Computed values

r²SCAN+rVV10 predicts that bis(ethylbenzene)molybdenum adsorbed on TiN(111) covered by a complete O layer continuing the N sublattice, with H on one third of the O atoms (in-plane cell area 1.62 nm²) has a change in the cell's dipole moment on adsorption (positive if its positive end points outward) of 0.50 e Å, a change in work function on adsorption of -0.56 eV, a zero-point correction to the adsorption energy of 0.05 eV and a harmonic entropy of adsorption (250 °C, 1 bar) of -202 J/(mol K). r²SCAN+rVV10 predicts that H2 adsorbed on a full inhibitor layer of thiophene (bound by thiophene → C4H3S* + ½ H2; 4.7 per nm²) on Cu (111), bare (in-plane cell area 1.48 nm²) has a change in the cell's dipole moment on adsorption (positive if its positive end points outward) of -0.01 e Å, a change in work function on adsorption of 0.02 eV, a zero-point correction to the adsorption energy of 0.04 eV and a harmonic entropy of adsorption (250 °C, 1 bar) of -62 J/(mol K). r²SCAN+rVV10 gives H2O adsorbed on a full inhibitor layer of butanethiol (bound by BuSH + OH* → C4H9S* + H2O; 3.8 per nm²) on disordered RuO2 layer on Ru(0001), with 3.8 OH per nm² (a model of ruthenium's native oxide) (in-plane cell area 1.57 nm²) (remark: its electronic state is in doubt; one patch of a glass that a learned potential made) a change in the cell's dipole moment on adsorption (positive if its positive end points outward) of 0.03 e Å, a change in work function on adsorption of -0.03 eV, a zero-point correction to the adsorption energy of 0.12 eV and a harmonic entropy of adsorption (250 °C, 1 bar) of -168 J/(mol K). r²SCAN+rVV10 predicts that methoxo(methyl)bis(methylcyclopentadienyl)hafnium adsorbed on dried amorphous SiO2, with strained, exposed Si and 1.4 free OH per nm² (1.45 nm² cell) (remark: one patch of a glass that a learned potential made; the slab has a lower form) has a change in the cell's dipole moment on adsorption (positive if its positive end points outward) of 0.40 e Å, a zero-point correction to the adsorption energy of 0.16 eV and a harmonic entropy of adsorption (250 °C, 1 bar) of -268 J/(mol K).